ZrTaCu2 [P4mm] by EAM (force field) -> lowest optical phonon frequency at Γ (imaginary shown as negative) 31.32 cm⁻¹
B₆P [#166], +1% [0001] uniaxial strain, lateral dimensions fixed by PBE -> lowest optical phonon frequency at Γ (imaginary shown as negative) 328.2 cm⁻¹, orientationally averaged electronic relative permittivity εr,∞ 7.544, orientationally averaged refractive index in the long-wavelength limit 2.747, birefringence (ne − no) 0.004; vs experimental value: unstrained B6P (R-3m): refractive index 2.8 (at 589 nm, in the basal plane, 300 K)
AlSc₂N₃ [#71] by PET-OMAD-S (machine-learned potential) -> lowest optical phonon frequency at Γ (imaginary shown as negative) 141.6 cm⁻¹
Cu₅Ni₃ [#8] by MACE-MPA-0 (machine-learned potential) -> lowest optical phonon frequency at Γ (imaginary shown as negative) 116.1 cm⁻¹
R8 Si [R-3], +1% biaxial strain in the (0001) plane, other dimensions held by spline MEAM (force field) (remark: doubtful: this method may have relaxed the cell to another structure than the given one) -> lowest optical phonon frequency at Γ (imaginary shown as negative) -72.36 cm⁻¹
ordered Cd₀.₅Zn₀.₅WO₄ [#3] by PBEsol -> lowest optical phonon frequency at Γ (imaginary shown as negative) 72.43 cm⁻¹
B₂NAs [#187], using the B₂NP cell parameters by vdW-DF-C09 -> lowest optical phonon frequency at Γ (imaginary shown as negative) -420.6 cm⁻¹
CdAs₂O₆ [#162] by PET-OMat-S (machine-learned potential) -> lowest optical phonon frequency at Γ (imaginary shown as negative) 123.6 cm⁻¹